DFT results

At the r²SCAN level, N1 S1 Zr2 (space group No. 194) shows a rigidity modulus of 104 GPa, a Young's modulus of 261 GPa, a Poisson coefficient of 0.25, a mass per unit volume of 6.33 g/cm³, a bulk modulus B of 177 GPa and a universal anisotropy factor AU of 0.18. According to r²SCAN, PZT 25/75 (space group No. 107) has a titanium 3d occupation number per atom of 2.0, a Ti 3d-band center vs. VBM (occupied states) of -3.47 eV, an oxygen 2p occupation number per atom of 4.9 and an O 2p-band center vs. VBM (occupied states) of -2.72 eV. At the r²SCAN level, C1 Ca1 Co1 (space group No. 14) shows a free-carrier plasma energy without interband screening of 1.63 eV, a minimum principal-axis bare plasma energy ħω_p,min of 0.55 eV, a lowest plasmon energy of 11.46 eV, a solar-weighted absorptance of an optically thick sample of 53 %, a T_lum (film thickness 10 nm) of 33 % and a width of the hyperbolic frequency range of 0.00 eV. At the r2SCAN+U level, Ba1 Co1 O6 Se2 (space group No. 15) shows an elastic stiffness constant C46 of -10.8 GPa.